DFT results

formula & symmetry & case & method & density of states within about 0.2 eV of the Fermi level [states/eV per atom] & energy relative to the unstrained cell [meV/atom] & mean in-plane stress, positive in tension [GPa] \\
\hline
W2Ru3Ni & Cm & -1.2% biaxial strain in the (100) plane & DFT-HSE06 & 0.714 & 3.667 & -3.609 \\